| Compound | Case | Functional | Remark | Result |
|---|---|---|---|---|
| a-SiO2 with 4.1 F atoms/nm² | etch step (*O)2SiF2 + H2O(g) → (*O)SiF2(OH) + *OH (H2O breaking the Si-O back bond; once the site has reacted with 1 HF), attack on the 1.60 Å bond of the Si with pre-reaction bonds to F (1.56, 1.57 Å) and O (1.60, 1.60 Å), in a cell of 1.45 nm² | transition-state theory on r²SCAN+rVV10 | this method missed its lab check on barriers; one patch of a glass that a learned potential made; one site of one small amorphous model; the surface is metastable, as it has a lower form | log10(r/s⁻¹) for barrier crossing per vacant site from the gas at 1 Torr and 25 °C -8.5; log10(r/s⁻¹) for barrier crossing per vacant site from the gas at 1 Torr and 250 °C -4.0; log10(r/s⁻¹) for barrier crossing per vacant site from the gas at 1 Torr and 600 °C -1.5; log10 of the rate constant in s⁻¹ for reaction from the adsorbed state at 25 °C -5.3; log10 of the rate constant in s⁻¹ for reaction from the adsorbed state at 250 °C 2.1; log10 of the rate constant in s⁻¹ for reaction from the adsorbed state at 600 °C 6.1 |
| bare amorphous Al2O3 | etch step CH3Cl(g) → CH3 (on 1 O) + Cl (on 1 Al), with the surface's O-Al and O-Al formed, and O-Al parted (CH3Cl breaking its C-Cl bond), 1.11 nm² cell | transition-state theory on RPBE//r²SCAN+rVV10 | not checked against measurements; one patch of a glass that a learned potential made | log10(r/s⁻¹) for barrier crossing per vacant site from the gas at 1 Torr and 250 °C -4.9; log10(r/s⁻¹) for barrier crossing per vacant site from the gas at 1 Torr and 600 °C -1.9; log10 of the rate constant in s⁻¹ for reaction from the adsorbed state at 25 °C -2.7; log10 of the rate constant in s⁻¹ for reaction from the adsorbed state at 250 °C 3.8 |
| hydroxylated monoclinic HfO2(-111), with 2.3 terminal OH and 2.3 bridging OH per nm² | reaction W(CO)6 → W(CO)5* + CO (neutral ligand's displacement), 1.31 nm² cell | transition-state theory on ωB97M-V//r²SCAN+rVV10 | not checked against measurements; the barrier may be largely the molecule's release from another site | log10(rate/s⁻¹) per free site from the gas at 1 Torr, 100 °C -7.7; log10(rate/s⁻¹) per free site from the gas at 1 Torr, 200 °C -6.0; log10(rate/s⁻¹) per free site from the gas at 1 Torr, 300 °C -5.0; log10(rate/s⁻¹) per free site from the gas at 1 Torr, 400 °C -4.2 |
| bare GaN(10-10) slab | etch step CCl4(g) → CCl3 (on 2 Ga) + Cl (on 1 Ga), where the CCl3 is held only through its Cl, with no bond from its C to the surface (CCl4 breaking its C-Cl bond), lateral cell size: 0.99 nm² | transition-state theory on RPBE//r²SCAN+rVV10 | not checked against measurements; a structure isn't fully relaxed; the path was followed in a higher electronic state | log10(r/s⁻¹) for barrier crossing per vacant site from the gas at 1 Torr and 250 °C -4.3; log10(r/s⁻¹) for barrier crossing per vacant site from the gas at 1 Torr and 600 °C -1.6 |